* gaseous Te(SiH3)Cl⁻, doublet, anion of: chloro(silyl)tellurium: ωB97X-D3(BJ) interatomic distance d(Te-Si) 2.432 angstrom, interatomic distance d(Te-Cl) 2.911 angstrom, θ_Cl-Te-Si 71 deg